NbAuAl (P-6m2), (11-20) surface, 6.6 Å film; HSE12s; calculated band gap: 0.00 eV
CaCuBi (F$\bar{4}$3m), (110) surface, d$_{slab}$ = 11.6 Å; SOGGA; calculated band gap: 0.00 eV
GdCoPbSi2 (Fmm2); PBEsol+SOC; calculated band gap: 0.00 eV
ScCo2 (P63/mmc), (10-10) surface, 4.1 Å film; hybrid DFT (HSE06); calculated band gap: 0.00 eV; vs measured: bulk ScCo2 (MgCu2 type, Fd-3m): band gap = 0 eV (a metal, no gap)
Mg$_{4}$CdHgSe$_{6}$ (P1); HSE12; calculated band gap: 2.78 eV
MgCdZn$_{3}$Te$_{5}$ (Imm2); hybrid DFT (HSE06); calculated band gap: 2.11 eV
Al$_{4}$NP$_{3}$ (R3m), (11$\bar{2}$0) surface, d$_{slab}$ = 5.5 Å; hybrid DFT (HSE06); calculated band gap: 1.30 eV
Cu2SiSSe2 (Cmc21), (100) surface, 11.4 Å film; GW (G0W0@r2SCAN); calculated band gap: 2.48 eV
Sr$_{2}$MnO$_{3}$Cl (P4/nmm), (100) surface, d$_{slab}$ = 3.9 Å; hybrid DFT (HSE06); calculated band gap: 1.71 eV
HfGeN$_{2}$O (Cc), (010) surface, d$_{slab}$ = 6.2 Å; hybrid DFT (HSE06) (remark: doubtful: the cells may differ in a second way, such as a distortion that only some of them made, so their differences needn't come from the stated change); calculated band gap: 3.16 eV
Sr$_{8}$ZnAg (Cmmm); hybrid DFT (HSE06); calculated band gap: 0.00 eV
LaPdNiSb$_{2}$ (P4/nmm), (100) surface, d$_{slab}$ = 9.1 Å; hybrid DFT (HSE06); calculated band gap: 0.00 eV
Sc$_{3}$Cu (Immm); r2SCAN+D3(BJ); calculated band gap: 0.00 eV
NaLiB$_{12}$C$_{2}$ (Pm); HSE12s; calculated band gap: 2.18 eV
NaSr$_{2}$O$_{6}$I (Fm$\bar{3}$m); MN12-L; calculated band gap: 3.31 eV
Cs$_{2}$RbAg$_{3}$As$_{2}$ (R$\bar{3}$m); hybrid DFT (HSE06); calculated band gap: 2.06 eV
In4AlGa3S6Se2, sheet; HSE06@PBE; calculated band gap: 2.75 eV
Ag$_{2}$ZnSiS$_{2}$Te$_{2}$ (Fmm2); hybrid DFT (HSE06); calculated band gap: 0.69 eV
CsK$_{2}$CdF$_{5}$ (Immm); HSEsol; calculated band gap: 6.24 eV
MgAuSb, (110) slab, ~11 Å thick, indexed on the ordered crystal's axes, outermost Mg replaced by Cd; hybrid DFT (HSE06); calculated band gap: 0.00 eV
RbPdF$_{6}$ (R$\bar{3}$m); hybrid DFT (HSE06); calculated band gap: 0.00 eV
VRh$_{4}$Pt$_{4}$ (I4/mmm), (110) surface, d$_{slab}$ = 17.3 Å; hybrid DFT (HSE06); calculated band gap: 0.00 eV
MnSbTe (P21/c), (001) surface, 8.9 Å film; PBEsol+DMFT; calculated band gap: 0.00 eV
Sr$_{2}$Al$_{3}$ (Cmcm); DFT-PBEsol; calculated band gap: 0.00 eV